First-principles data

Nb2Fe3Rh (space group P63/mmc) was studied in r²SCAN, where its reflectance (450 nm) equals 57 %, its reflectance (550 nm) equals 60 %, its reflectance (633 nm) equals 61 % and its reflectance (650 nm) equals 62 %. Cu$_{5}$RhY$_{6}$ (space group Cmmm) was studied in r²SCAN, where its reflectance (450 nm) equals 35 %, its reflectance (550 nm) equals 39 %, its reflectance (633 nm) equals 49 % and its reflectance (650 nm) equals 53 %. Within r²SCAN, Al$_{3}$HfTi$_{3}$ (space group P6$_{3}$/m) is found to have a reflectance (450 nm) of 55 %, a reflectance (550 nm) of 53 %, a reflectance (633 nm) of 55 % and a reflectance (650 nm) of 55 %. CrVW$_{2}$ (space group Fm$\bar{3}$m) was studied in r²SCAN, where its reflectance (450 nm) equals 59 %, its reflectance (550 nm) equals 57 %, its reflectance (633 nm) equals 56 % and its reflectance (650 nm) equals 56 %. Within r²SCAN, MnSi$_{2}$Zr (space group Immm) is found to have a reflectance (450 nm) of 47 %, a reflectance (550 nm) of 49 %, a reflectance (633 nm) of 50 % and a reflectance (650 nm) of 50 %. AgAuS$_{2}$Te$_{2}$ (space group P2/c) was studied in r2SCAN+rVV10, where its reflectance (450 nm) equals 42 %, its reflectance (550 nm) equals 45 %, its reflectance (633 nm) equals 45 % and its reflectance (650 nm) equals 45 %. DyGePt (space group Pnma) was studied in r²SCAN, where its reflectance (450 nm) equals 38 %, its reflectance (550 nm) equals 44 %, its reflectance (633 nm) equals 44 % and its reflectance (650 nm) equals 44 %. Within r²SCAN, CaLa$_{3}$Rh$_{2}$Si$_{6}$ (space group P6/mmm) is found to have a reflectance (450 nm) of 43 %, a reflectance (550 nm) of 48 %, a reflectance (633 nm) of 44 % and a reflectance (650 nm) of 46 %. Within r²SCAN, AlFe$_{6}$Si (space group P4/mmm) is found to have a reflectance (450 nm) of 53 %, a reflectance (550 nm) of 62 %, a reflectance (633 nm) of 67 % and a reflectance (650 nm) of 66 %. AuIn$_{8}$Y$_{2}$ (space group P4/mmm) was studied in r²SCAN, where its reflectance (450 nm) equals 67 %, its reflectance (550 nm) equals 68 %, its reflectance (633 nm) equals 70 % and its reflectance (650 nm) equals 70 %. Within r²SCAN, Al$_{6}$Ge$_{4}$La$_{2}$Pt (space group R$\bar{3}$m) is found to have a reflectance (450 nm) of 45 %, a reflectance (550 nm) of 46 %, a reflectance (633 nm) of 52 % and a reflectance (650 nm) of 52 %. Within r²SCAN, Ag$_{6}$HfSc (space group Pmm2) is found to have a reflectance (450 nm) of 44 %, a reflectance (550 nm) of 53 %, a reflectance (633 nm) of 56 % and a reflectance (650 nm) of 56 %.